Task: estimate the transition-state theory on r2SCAN+rVV10 result for HfCl4 adsorbed on a full inhibitor layer of benzenethiol (bound by PhSH → C6H5S* + ½ H2; 2.0 per nm²), less one molecule per cell, on bare W(110) (1.48 nm² cell, gas at 10 Pa) (remark: not checked against measurements; with estimated vibrations).
Answer: base-10 logarithm of the equilibrium fractional coverage of the intact adsorbate at 250 °C, without reactions 0.0

Q: What does transition-state theory on r2SCAN+rVV10 give for MoOCl4 adsorbed on amorphous HfO2 with 6.7 OH per nm² (1.19 nm² cell, gas at 10 Pa) (remark: not checked against measurements; includes a rearrangement of the surface; one patch of a glass that a learned potential made)?
A: The base-10 logarithm of the equilibrium fractional coverage of the intact adsorbate at 250 °C, without reactions is 0.0.

Q: What does transition-state theory on optB88-vdW//r2SCAN+rVV10 give for Mo(CO)6 adsorbed on α-cristobalite SiO2(101) with 4.9 NH2 per nm² (1.63 nm² cell, gas at 10 Pa) (remark: not checked against measurements; the slab has a lower form; the surface is metastable, as it has a lower form)?
A: The base-10 logarithm of the equilibrium fractional coverage of the intact adsorbate at 250 °C, without reactions is -7.6.

Task: estimate the transition-state theory on rev-vdW-DF2//r2SCAN+rVV10 result for (2,4-dimethylpentadienyl)(ethylcyclopentadienyl)ruthenium adsorbed on a full inhibitor layer of butanethiol (bound by BuSH → C4H9S* + ½ H2; 6.1 per nm²), less one molecule per cell, on clean Cu(111) (1.48 nm² supercell, gas pressure 10 Pa) (remark: not checked against measurements; with estimated vibrations).
Answer: base-10 logarithm of the equilibrium fractional coverage of the intact adsorbate at 250 °C, without reactions -10.6